Computed values

Q: What does DFT-PBE give for vanadium titanium germanide (VTiGe2) [No. 71]?
A: The calculated band gap is 0.00 eV.

Task: estimate the MACE-MPA-0 (machine-learned potential) result for Ta2WCN2 [Pm] (remark: doubtful: it relaxed to a cell whose proportions differ from the given one's by over 8%).
Answer: shear modulus (Hill average) 94.50 GPa and Young's modulus (Hill average) 254.2 GPa

Task: estimate the WC result for orthorhombic PtSi ((001)-plane biaxial strain: +2%).
Answer: density of states within about 0.2 eV of the Fermi level 0.229 states/eV per atom

Task: estimate the GFN1-xTB (tight binding) result for ordered Sn0.2Si0.8C [No. 156].
Answer: elastic constant C13 80.89 GPa, elastic constant C33 423.3 GPa and elastic constant C44 92.04 GPa

Task: estimate the DFT-PBE result for In2Ga3AlN6 [P3m1] (+1.6% biaxial strain in the (11-20) plane, other dimensions held).
Answer: hole mass (harmonic mean over directions) 0.292 m_e, energy relative to the unstrained cell 7.161 meV/atom and mean in-plane stress, positive in tension 5.532 GPa

Task: estimate the PET-OMat-S (machine-learned potential) result for ordered GeS1.25Te0.25Se0.5 [No. 8].
Answer: formation energy -0.12 eV per atom

Task: estimate the DFT-PBEsol result for tantalum niobium nitride (TaNb2N3) [No. 65].
Answer: volume 10.5 Å³ per atom

Q: What does PBE0@PBE give for ordered InGa0.5Al0.5S3 [No. 146]?
A: The calculated band gap is 2.21 eV.

Q: What does DFT-PBEsol give for Al3P2As [No. 156] (-1.5% [0001] uniaxial strain) (remark: without LO-TO splitting)?
A: The highest zone-center phonon is 441 cm⁻¹.

Task: estimate the DFT-PBEsol result for Pb6PAs3 [R-3m] (+1.5% biaxial strain in the (0001) plane, other dimensions held) (remark: doubtful: the k-mesh, or the interpolation on it, may be too coarse).
Answer: density of states at the Fermi level 0.161 states/eV per atom

Task: estimate the DFT-r2SCAN result for a 2D sheet of cadmium sulfide (CdS).
Answer: ionization energy 5.41 eV

Task: estimate the PBE+U result for sodium nickel oxide (Na4NiO3) [No. 9].
Answer: volume 14.9 Å³ per atom